Computed values

Formula; Space group; Theory; Result; experiment
monoclinic Li₃InBr₆; C2/c, monoclinic; r²SCAN+rVV10; "electron mass (at 3° from [10−1]) 0.63 m_e; electron mass (along b) 1.0 m_e; electron mass (at 28° from the normal to the bc plane) 1.3 m_e"; -
triclinic C₁₂H₁₂F₄O₈Zn; P-1, triclinic; r²SCAN+rVV10; "elastic constant (C11) 34.0 GPa; elastic constant (C12) 11.1 GPa; elastic constant (C13) 14.6 GPa; elastic constant (C22) 35.3 GPa; elastic constant (C23) 11.6 GPa; elastic constant (C33) 34.0 GPa"; -
Mn2VF8; I-42m; r²SCAN+U; mean electron effective mass 4.40 m_e; -
rhombohedral PdCrF₆; R-3, rhombohedral; r²SCAN+U; "shear modulus 33.7 GPa; Young's modulus 82.8 GPa; Poisson ratio 0.23; density 4.73 g/cm³; hydrostatic bulk modulus 48.2 GPa; universal anisotropy index 2.5"; -
orthorhombic CeYTe₆; Amm2, orthorhombic; r²SCAN+rVV10; formation energy -1.12 eV/atom; -
V2Ru5P; Pbam; r2SCAN; "unscreened plasma energy of free electrons 2.53 eV; least unscreened plasma energy over polarisations 2.29 eV; lowest plasmon 18.33 eV; sunlight absorbed by an opaque piece 36 %; daylight through a 10 nm film 8 %; width of hyperbolic range 0.00 eV"; -
orthorhombic Pd₄Cu₃Au; Pmma, orthorhombic; r2SCAN; states at Fermi level with spin-orbit coupling 0.53 per eV per atom; -
monoclinic Tl₂Ge₂Se₅; C2/c, monoclinic; HSE06; calculated band gap 2.12 eV; Tl2Ge2Se5 (monoclinic): band gap 2.0 eV
orthorhombic GaAsO₄; Cmcm, orthorhombic; HSE06; calculated band gap 4.01 eV; -
rhombohedral K₂TlNi₃F₁₂; R-3m, rhombohedral; r²SCAN+U; net magnetic moment 0.28 μB/atom; -
rhombohedral Ti₃Co₄In; R-3m, rhombohedral; r2SCAN; "permittivity at 633 nm (ε1) 14; permittivity at 633 nm (ε2) 29"; -
triclinic AsBr₅Cl₆; P-1, triclinic; r²SCAN+rVV10 shifted to the HSE06 gap; "refractive index at 589 nm (at 60° from a) 1.92; refractive index at 589 nm (at 43° from c) 2.47; refractive index at 589 nm (at 42° from a) 2.99"; -
orthorhombic LaCu₃Al₅; Cmcm, orthorhombic; r2SCAN; "plasma frequency 3.34 eV; rms Fermi velocity 6.01 ×10⁵ m/s; resistivity times mean free path 28.7 ×10⁻¹⁶ Ω m²; lowest plasma frequency 2.36 eV; highest plasma frequency 4.68 eV; resistivity times mean free path along best axis 15.8 ×10⁻¹⁶ Ω m²"; -
tetragonal Sr₂Pd₄Sn₃Bi; P-4m2, tetragonal; r2SCAN; "plasma frequency 4.53 eV; rms Fermi velocity 6.36 ×10⁵ m/s; resistivity times mean free path 16.0 ×10⁻¹⁶ Ω m²; lowest plasma frequency 2.79 eV; highest plasma frequency 5.18 eV; resistivity times mean free path along best axis 12.1 ×10⁻¹⁶ Ω m²"; -
cubic Cs₂TlGdF₆; Fm-3m, cubic; HSE06; calculated band gap 5.87 eV; -
monoclinic Tl₄SIF; P2₁/m, monoclinic; r²SCAN+rVV10; "field gradient Vzz (S) -1.29 ×10²¹ V/m²; field gradient's asymmetry (S) 0.48; quadrupole coupling size (S) 2.17 MHz; highest NQR line (S) 1.13 MHz; field gradient Vzz (I) -3.92 ×10²¹ V/m²; field gradient's asymmetry (I) 0.98"; -
monoclinic NbV₆Mo₂; C2/m, monoclinic; r2SCAN; elastic constant (C46) 0.3 GPa; -
rhombohedral CsLiGa₂H₈; R-3, rhombohedral; r2SCAN; r2SCAN gap without the coupling 5.46 eV; -
orthorhombic Rb₂MnSnTe₄; Fddd, orthorhombic; r²SCAN+rVV10; sizes of spin moments (with spin-orbit coupling, Mn) 4.37 μB; -
monoclinic BaPb₂O₂Te; P2₁/m, monoclinic; r²SCAN+rVV10; "shear modulus 15.8 GPa; Young's modulus 40.6 GPa; Poisson ratio 0.28; density 7.51 g/cm³; hydrostatic bulk modulus 28.2 GPa; universal anisotropy index 2.6"; -
MnNi9Ga2; P4/mmm; r2SCAN; "width of hyperbolic range 0.00 eV; mean interband ε2 from 800 to 2500 nm 46"; -
orthorhombic Sc₁₁Cu₄Al₉; Cmmm, orthorhombic; r2SCAN; "colour CIELAB (L*) 80; colour CIELAB (a*) 0.00; colour CIELAB (b*) 1; colour CIELAB (C*) 1"; -
orthorhombic Ru₂Rh₃Pt₃; Immm, orthorhombic; r2SCAN; "nearest neighbours (Ru–Rh) 2.66 Å; nearest neighbours (Ru–Pt) 2.68 Å; nearest neighbours (Rh–Pt) 2.71 Å"; -
monoclinic MgCrF₅; P2₁/c, monoclinic; r²SCAN+U; electron mass (along c) 0.93 m_e; -